DFT results

Formula & Space group & Theory & Result \\
\hline
Ni$_{5}$SiSeS & Cmcm & r2SCAN+D3(BJ) & DOS within ~0.4 eV of E$_{F}$ 0.542 states/eV per atom; ΔH$_{mix}$ relative to Ni$_{5}$SiSe$_{2}$ (I4/mmm) and Ni$_{5}$SiS$_{2}$ (I4/mmm) -0.796 meV per atom \\
Zr5TiC6 & C2/m & r²SCAN & a-axis lattice constant 14.34 Å; cell length b 3.295 Å; unit-cell parameter c 6.585 Å; theoretical density 6.316 g/cm3; nearest-neighbor distance averaged over all atoms 2.295 Å; β (conventional cell) 103.3 deg \\